DFT results

Formula & Space group & Functional & Result \\
\hline
Li2PdSb & F-43m & DFT-PBEsol & C44 59.04 GPa; ν$_{VRH}$ 0.318 \\
ZnInGa & P4/nmm & PET-OMAD-S (machine-learned potential) & C44 14.34 GPa; ν$_{VRH}$ 0.354; polycrystalline longitudinal elastic wave velocity v$_{l}$ 3.264 km s⁻¹; transverse sound velocity v$_{t}$ of the polycrystalline aggregate 1.553 km s⁻¹; Θ$_{D}$ (elastic) 193.8 K \\
Cd$_{3}$Hg$_{5}$S$_{6}$Se$_{2}$ & P3m1 & Stillinger-Weber (force field) & C44 24.68 GPa; ν$_{VRH}$ 0.306; polycrystalline longitudinal elastic wave velocity v$_{l}$ 3.816 km s⁻¹; transverse sound velocity v$_{t}$ of the polycrystalline aggregate 2.018 km s⁻¹; Θ$_{D}$ (elastic) 227.5 K \\
Ni2Bi & Fd-3m & DFT-PBEsol & C44 35.73 GPa; maximum site-projected spin moment 0.353 Bohr magnetons; ν$_{VRH}$ 0.410; polycrystalline longitudinal elastic wave velocity v$_{l}$ 3.776 km s⁻¹; transverse sound velocity v$_{t}$ of the polycrystalline aggregate 1.475 km s⁻¹; Θ$_{D}$ (elastic) 201.1 K \\
Cd$_{4}$HgZnSe$_{6}$ & P3m1 & MACE-MPA-0 (machine-learned potential) & C44 11.84 GPa; ν$_{VRH}$ 0.348; polycrystalline longitudinal elastic wave velocity v$_{l}$ 3.259 km s⁻¹; transverse sound velocity v$_{t}$ of the polycrystalline aggregate 1.573 km s⁻¹; Θ$_{D}$ (elastic) 170.8 K \\
Cd$_{2}$SbI & I$\bar{4}$2d & DFT-PBEsol & C44 11.88 GPa; Γ-point frequency of the computational cell's topmost phonon branch 196.6 cm⁻¹; ν$_{VRH}$ 0.360; polycrystalline longitudinal elastic wave velocity v$_{l}$ 2.720 km s⁻¹; transverse sound velocity v$_{t}$ of the polycrystalline aggregate 1.271 km s⁻¹; Θ$_{D}$ (elastic) 128.3 K \\
NbCo2Ni & P4/mmm & MACE-MPA-0 (machine-learned potential) & C44 147.4 GPa; ν$_{VRH}$ 0.288; polycrystalline longitudinal elastic wave velocity v$_{l}$ 6.727 km s⁻¹; transverse sound velocity v$_{t}$ of the polycrystalline aggregate 3.673 km s⁻¹; Θ$_{D}$ (elastic) 529.1 K \\
TaNb$_{2}$Sb$_{3}$ & I4$_{1}$md & MACE-MPA-0 (machine-learned potential) & C44 79.47 GPa; ν$_{VRH}$ 0.299; polycrystalline longitudinal elastic wave velocity v$_{l}$ 5.053 km s⁻¹; transverse sound velocity v$_{t}$ of the polycrystalline aggregate 2.705 km s⁻¹; Θ$_{D}$ (elastic) 323.3 K \\